LDA+U run on rhombohedral CrF6Rb (R-3) finished: volume = 13.3 Å3/atom